First-principles data

bilayer of HfSSe (S-Hf-Se from the bottom) on HfSe2 in AbC BaC stacking, sites lettered from the bottom, anions in capitals, strained to a common lattice | rev-vdW-DF2 with spin-orbit coupling (remark: not checked against measurements) | energy of the valence band top at the Gamma point measured from the vacuum level above: -5.443 eV | share of the VBM partial charge density in layer 1 from the bottom: 99 % | share of the VBM partial charge density in layer 2 from the bottom: 1 % | conduction band minimum at M relative to the top vacuum level: -5.246 eV | share of the CBM partial charge density in layer 1 from the bottom: 98 % | share of the CBM partial charge density in layer 2 from the bottom: 2 %
amorphous In-Ga oxide (In:Ga = 1:2), O atom (bonded to 1 In and 2 Ga; 2.95 Å from the defect) at an O vacancy holding one H (charge -1; as H on metal; the missing O was bonded to 3 Ga; nearest metals Ga at 2.0 Å, Ga at 2.0 Å, Ga at 2.6 Å, In at 3.2 Å and Ga at 3.3 Å) | LAK on r2SCAN geometries (remark: such values missed their lab check; a learned potential made the glass; metals trap two of the electrons, and in HSE06 such forms are almost never as stable as charge +1) | ¹⁷O C_Q: 5.24 MHz
3C-SiC (F-43m), Pt on Si's site, 3C polytype, charge 0, spin 1, about Cs symmetry, nucleus: Pt with 4 C at 2.04 to 2.05 Å, part of the defect and with the most spin | r2SCAN on HSE06 geometries (remark: transition-metal guests' couplings missed their lab check; the ground state is unsure; much of the isotropic part may be the PAW potential's error; the orbital term is left out, and may be large; in a test radical the isotropic part was over 25% off the all-electron value) | ¹⁹⁵Pt isotropic hyperfine constant: -467 MHz
hexagonal VN (P-6m2), Cd_N center, rich limits set by the pure elements or spontaneous vacancies, ignoring other compounds | optB86b-vdW on r2SCAN geometries (remark: not checked against measurements; a structure wasn't relaxed in its final electronic state) | Cd impurity formation energy in the V-rich limit, referenced to bulk Cd: 10.27 eV | Cd impurity formation energy in the N-rich limit, referenced to bulk Cd: 13.00 eV